First-principles data

We ran r2SCAN+U on BaPb2F6 (barium lead fluoride) (Pnma, orthorhombic) and found that its net moment is 0.00 μB/atom.
We ran r2SCAN meta-GGA on gunningite (ZnSO4·H2O) and found that its net moment is 0.00 μB/atom.
We ran r2SCAN meta-GGA on Ca2PtAsTe (P63/mmc, hexagonal) and found that its net moment is 0.00 μB/atom.
When Ga6SbIO14F2 (P1, triclinic) is calculated with optB86b-vdW, the net moment is 0.00 μB/atom.
When Li2CaLuMgAlN4 (P21/m) is calculated with r2SCAN meta-GGA, the net moment is 0.00 μB/atom.
When Sc2O2S (P63/mmc) is calculated with r2SCAN meta-GGA, the net moment is 0.00 μB/atom.
When GdAgMg8Hg22Te32 (Cm, monoclinic) is calculated with r2SCAN+rVV10 (remark: the magnetic order is undecided), the net moment is 0.11 μB/atom.
When Ba3LaZr4Sb4 (P4/nmm) is calculated with r2SCAN meta-GGA (remark: the magnetic order is undecided), the net moment is 0.05 μB/atom.
When Ti4O5 (titanium oxide) (I4/m, tetragonal) is calculated with DFT (PBEsol), the net moment is 0.00 μB/atom.
When ScTi2N3 (scandium titanium nitride) (C2/m, monoclinic) is calculated with r2SCAN meta-GGA, the net moment is 0.00 μB/atom.
When the Mn-Pd-Pb compound Mn2Pd3Pb (Pmmm, orthorhombic) is calculated with r2SCAN meta-GGA, the net moment is 0.00 μB/atom.
We ran r2SCAN meta-GGA on Li2AlHO2 (P-3m1, trigonal) and found that its net moment is 0.00 μB/atom.
When Tl3LaO3 (thallium lanthanum oxide) (C2/m, monoclinic) is calculated with r2SCAN+rVV10, the net moment is 0.00 μB/atom.
We ran r2SCAN+U on Ni-diopside (CaNiSi2O6) and found that its net moment is 0.00 μB/atom.
When WS2 (tungsten sulfide) (P-6m2, hexagonal) is calculated with HSE06+D3, the net moment is 0.00 μB/atom.
When Ti18Al5Sn7N9 (titanium aluminum tin nitride) (P1, triclinic) is calculated with r2SCAN meta-GGA, the net moment is 0.00 μB/atom.
When Li4NiHfO6 (C2) is calculated with r2SCAN meta-GGA, the net moment is 0.00 μB/atom.
When SrIn2P2 (strontium indium phosphide) (P63/mmc, hexagonal) is calculated with r2SCAN+rVV10, the net moment is 0.00 μB/atom.
When BiGa2S4 (bismuth gallium sulfide) (P4/nnc, tetragonal) is calculated with r2SCAN meta-GGA, the net moment is 0.00 μB/atom.
We ran r2SCAN meta-GGA on LaSc3TaCN4 (C2/m, monoclinic) and found that its net moment is 0.00 μB/atom.
When the Mg-Pd-Ga compound MgPd2Ga (Fm-3m, cubic) is calculated with r2SCAN meta-GGA, the net moment is 0.00 μB/atom.
We ran r2SCAN meta-GGA on the Zr-Co-Cu-Sn compound Zr3Co2CuSn3 (Imm2, orthorhombic) and found that its net moment is 0.00 μB/atom.
When Ag15Cd8MoSi8Te8Se24 (P1, triclinic) is calculated with r2SCAN+rVV10, the net moment is 0.00 μB/atom.
We ran r2SCAN+rVV10 on Li2GaC3 (lithium gallium carbide) (P-3m1, trigonal) and found that its net moment is 0.00 μB/atom.
We ran r2SCAN meta-GGA on Co2H (cobalt hydride) (Pbcn, orthorhombic) and found that its net moment is 1.10 μB/atom.
When Bi5As11O23 (P1) is calculated with r2SCAN meta-GGA, the net moment is 0.00 μB/atom.
When PtSbTe4 (P2/m) is calculated with r2SCAN+rVV10, the net moment is 0.00 μB/atom.
When MgTaN2 (magnesium tantalum nitride) (P63/mmc, hexagonal) is calculated with r2SCAN meta-GGA (remark: the magnetic order is undecided), the net moment is 0.18 μB/atom.
When In4Sn3O12 (indium tin oxide) (P-1, triclinic) is calculated with r2SCAN meta-GGA, the net moment is 0.00 μB/atom.
We ran r2SCAN+rVV10 on Rb4Bi2Si2O7(CO3)2 (C2, monoclinic) and found that its net moment is 0.00 μB/atom.
We ran r2SCAN meta-GGA on NdNiSb2 (neodymium nickel antimonide) (P4/nmm, tetragonal) (remark: 4f moments left out) and found that its net moment is 0.00 μB/atom.
We ran r2SCAN meta-GGA on MgFe7Sc15InS32 (R3m) and found that its net moment is 0.07 μB/atom.